{"formula": "Ni(tmeda)Cl2 adsorbed on Al/Ni-terminated NiAl(110)", "case": "tmeda: tetramethylethylenediamine", "xc": "rev-vdW-DF2", "minimum bond length from adsorbed-species chlorine to surface aluminum [Å]": 2.34, "minimum bond length from adsorbed-species chlorine to surface nickel [Å]": 2.52, "largest Ni-N bond length inside the adsorbate [Å]": 2.15, "C–N bond distance in the adsorbate [Å]": 1.48, "intra-adsorbate C–C bond length [Å]": 1.51, "largest Ni-Cl bond length inside the adsorbate [Å]": 2.32}
{"formula": "Cl adatom on clean α-Al2O3(0001)", "case": "coverage 0.73 per nm²", "xc": "r²SCAN+rVV10", "remark": "the gap nearly closes, so it's sensitive to the cell and method", "min. d(Cl–Al), adsorbate Cl to surface Al [Å]": 2.13}
{"formula": "adsorbed Cl atom on the bare (10-10) surface of AlN", "case": "coverage 1.08 per nm²", "xc": "r²SCAN+rVV10", "min. d(Cl–Al), adsorbate Cl to surface Al [Å]": 2.13}
{"formula": "Cl(ads) on bare Al(111), atomic adsorption", "case": "coverage 0.91 per nm²", "xc": "RPBE", "min. d(Cl–Al), adsorbate Cl to surface Al [Å]": 2.21}